Calculated properties

| formula | system | theory | result |
|---|---|---|---|
| gaseous GaHI | name: hydridoiodogallium | ωB97M-V//ωB97X-D3(BJ) | gallium 4p content of the orbital containing the added electron in the relaxed negative ion 34 %; gallium 4s content of the orbital containing the added electron in the relaxed negative ion 27 %; hydrogen 1s content of the orbital containing the added electron in the relaxed negative ion 19 %; iodine 5p content of the orbital containing the added electron in the relaxed negative ion 18 %; r_rms of the extra electron's orbital in the relaxed anion 2.2 Å |
| gaseous GaHI2 | name: hydridodiiodogallium | ωB97M-V//ωB97X-D3(BJ) | gallium 4p content of the orbital containing the added electron in the relaxed negative ion 35 %; iodine 5p content of the orbital containing the added electron in the relaxed negative ion 26 %; gallium 4s content of the orbital containing the added electron in the relaxed negative ion 24 %; hydrogen 1s content of the orbital containing the added electron in the relaxed negative ion 8 %; fraction of the relaxed anion's excess-electron orbital outside the occupied free-atom shells 7 %; r_rms of the extra electron's orbital in the relaxed anion 2.3 Å |
| gaseous GaMe(NEt2) | name: (diethylamido)(methyl)gallium | ωB97M-V//ωB97X-D3(BJ) | gallium 4p content of the orbital containing the added electron in the relaxed negative ion 36 %; gallium 4s content of the orbital containing the added electron in the relaxed negative ion 33 %; carbon 2p content of the orbital containing the added electron in the relaxed negative ion 16 %; fraction of the relaxed anion's excess-electron orbital outside the occupied free-atom shells 5 %; r_rms of the extra electron's orbital in the relaxed anion 2.1 Å |